crystal  case  method  remark  result
Si diffusion along the Σ7 (21-30)[0001] symmetric tilt grain boundary in hcp Ru  -  DFT (PBEsol)  the same calculation in r2SCAN missed its lab check  total activation energy for diffusion along [0001] 2.07 eV; total activation energy for diffusion along [4-510] 4.22 eV
reaction Cu(hfac)(cod)* + H* → Cu(cod)* + Hhfac* on Al/Cu-terminated θ-CuAl2(101)  Hhfac: hexafluoroacetylacetone (enol), cod: 1,5-cyclooctadiene, hfac: hexafluoroacetylacetonate  rev-vdW-DF2  the saddle is only one stage's, and another may be higher; a lower path, on which other bonds change too, may exist; a much lower path may exist; DFT didn't follow the whole path  Cu-C bond length in the transition state (breaking bond) 2.12 Å; oxygen-hydrogen distance in the activated complex (bond being formed) 1.34 Å; magnitude of the TS imaginary frequency with the slab atoms held fixed 1432 1/cm; net QTAIM charge on the adsorbate in the transition state -2.93 e; ZPE correction to Ea,fwd -0.14 eV
amorphous phase of In-Ga-Zn-O with 2:3:1 cation stoichiometry  In atom (bonded to 5 O; 2.50 Å from the defect) at interstitial H (charge -1; as a hydroxyl; nearest metals Zn at 2.4 Å, In at 2.5 Å, In at 2.5 Å, Ga at 2.7 Å and Ga at 2.7 Å)  r2SCAN meta-GGA  such values missed their lab check, which had only other elements; a learned potential made the glass; metals trap two of the electrons, and in HSE06 such forms are almost never as stable as charge +1  ¹¹⁵In quadrupolar coupling constant C_Q 131 MHz; asymmetry parameter η of the electric field gradient tensor 0.59
N2H4 on amorphous HfO2 (6.7 F per nm²)  not dissociated, surface concentration 0.84E14 cm-2  r2SCAN+rVV10  one small patch, and a learned potential made the glass; the surface is metastable, as it has a lower form; a bond of the surface opens  E_def(surface) 0.69 eV; adsorbate distortion energy 0.21 eV; interaction energy of adsorbate and substrate frozen in their adsorbed geometries -2.78 eV; nonlocal vdW term of the adsorption energy -0.24 eV; change in zero-point energy upon adsorption 0.14 eV; highest normal-mode wavenumber of the adsorbate in the harmonic approximation 3526 1/cm
β-Si3N4 (0001) surface without adsorbates  O atom (in C5MoO5; bonded to C, and to Si of the surface; O-C 1.27 Å, O-surface Si 1.84 Å) of reacted Mo(CO)6 (split into C5MoO5 (on N and Si) and CO (on N and Si)), adsorbed at an areal density of 0.67/nm²  r2SCAN ΔSCF on r2SCAN+rVV10 geometries  its lab check passed, but had no case like this; the surface is metastable, as it has a lower form; other products may be lower  O 1s BE (vs. E_vac of the adsorbate-free surface, one-point calibration to experiment) 538.34 eV
hydroxyl-covered hexagonal La2O3(0001) bearing 10.0 OH groups per square nanometer  C atom (in CH3Al; bonded to 3 H and Al) of the adsorbed product of the step O-H* + O-AlMe2* → (O)2AlMe* + CH4 (earlier: AlMe3 monomer binds at O-H and loses Me as CH4), adsorbed at an areal density of 0.83/nm²  r2SCAN+rVV10  one of several forms of this termination; the surface is metastable, as it has a lower form; the product may have lower forms  smallest bond length d(C–H) 1.09 Å; length of the longest carbon–hydrogen bond 1.10 Å; length of the C–Al bond 1.96 Å; height relative to the topmost heavy atom of the surface before adsorption 2.5 Å
decomposition of adsorbed Ni(CO)3 to adsorbed Ni(CO)2 and adsorbed CO on the Ni(111) surface  -  optB88-vdW//rev-vdW-DF2  this method puts whole depositions too far uphill  surface reaction energy ΔE, each adsorbate in its own cell -0.14 eV
reaction 7 AlH3(N(CH3)3)(g) + 4 Ti(CH3)Cl3(g) → Al3Ti(s) + 3 TiCl4(g) + 4 AlH2(CH3)(g) + 7 N(CH3)3(g) + 13/2 H2(g)  -  RPBE//rev-vdW-DF2  this method missed its lab check, putting depositions too far uphill  ΔE_elec of reaction 0.48 eV; ΔrG at 200 °C, pi = 1 bar for every gas -5.88 eV; ΔrG at 300 °C, pi = 1 bar for every gas -7.09 eV; ΔrG at 400 °C, pi = 1 bar for every gas -8.30 eV
LaLuO3 in its perovskite form  (111)-oriented film under -2% biaxial strain, space group P21/c  r2SCAN+rVV10  not checked against measurements  energy cost of straining the stress-free cell 39.6 meV per formula unit; mean in-plane stress σ∥ (tension positive) -4.8 GPa
hydroxylated α-cristobalite SiO2(101) (single silanols, 4.9 OH/nm²)  band of the antisymmetric Si-C stretch of CH3 bonded to Si (mixed with the rock of CH3 bonded to Si; one mode per cell) at the reacting site before the step O-SiMe3* + GaMe3 → O-GaMe2* + SiMe4 (earlier: SiMe3(NMe2) binds at O-H and loses NMe2 as HNMe2), lateral cell size 1.6 nm²  r2SCAN+rVV10  not checked against measurements; less sure, as it couples to atoms that were held  IIR per cell (E ⊥ surface) 0.1 km/mol
C at the Σ9 (114)[1-10] symmetric tilt grain boundary in fcc Rh  interstitial, 3.26 solute atoms per nm²  PBEsol + Landauer transport  the same calculation in r2SCAN missed its lab check on pure metals' clean boundaries; may not be converged  excess specific resistance relative to the clean boundary 0.128 fΩ m²; resistance–area product (RA) 0.547 fΩ m²; ⟨R⟩, average electron reflection probability 56.3 %; Landauer conductance per unit cross-sectional area 1.030 ×10¹⁵ S/m²
Re monomer on Pt(111)  without surface reaction  RPBE  the same calculation in r2SCAN+rVV10 missed its lab check  adatom binding energy Eb, free-atom reference (positive = bound) 4.52 eV
AlCl3 adsorbed on Al-terminated γ-TiAl(110) precovered with 8.8 CH3 per nm²  simulation cell of 1.37 nm² in the surface plane  rev-vdW-DF2  the surface itself rearranges; the layer rearranges into a lower form than its reference; the layer has a lower arrangement that the search missed; the search may have missed a lower arrangement of the layer; may include a further rebuilding of the surface; the layer is metastable  shortest Al_ads–Al_surf distance 2.75 Å; shortest Al–Ti bond length between adsorbate and surface 2.77 Å; shortest Cl–Al bond length between adsorbate and surface 2.32 Å; longest Al–Cl bond in the adsorbed species 2.40 Å
Li+Si co-substituted rocksalt AlN (cation-site fractions: 12.5% Li, 25% Si)  fully relaxed Al30Si12Li6N48 supercell, one special quasi-random structure  r2SCAN meta-GGA  the same calculation in r2SCAN+rVV10 missed its lab check  E − Ewz 384.2 meV per formula unit
amorphous phase of In-Ga-Zn-O with 3:1:2 cation stoichiometry  O atom (bonded to 2 In and 1 Ga; to 2 In, 1 Ga and 1 Zn without the defect; 2.37 Å from the defect) at an O vacancy (charge +2; the missing O was bonded to 2 In and 1 Zn; nearest metals Zn at 2.2 Å, In at 2.3 Å, In at 2.4 Å, Zn at 2.7 Å and In at 3.0 Å)  r2SCAN meta-GGA  such values missed their lab check; a learned potential made the glass; includes a lasting rearrangement of the glass  nuclear quadrupole coupling constant C_Q of ¹⁷O 6.56 MHz; asymmetry parameter η of the electric field gradient tensor 0.74
amorphous gallium zinc oxide with an atomic Ga:Zn ratio of 2:1  Ga atom (bonded to 5 O; 3.84 Å from the defect) at interstitial H (charge -1; as H on metal; nearest metals Ga at 1.6 Å, Zn at 2.1 Å, Ga at 2.3 Å, Ga at 2.9 Å and Ga at 3.1 Å)  LAK on r2SCAN geometries  such values missed their lab check; a learned potential made the glass; usually not the lowest form at this charge; includes a lasting rearrangement of the glass; the sign means little, as η is near 1  quadrupole interaction constant C_Q of the ⁷¹Ga nucleus 19.3 MHz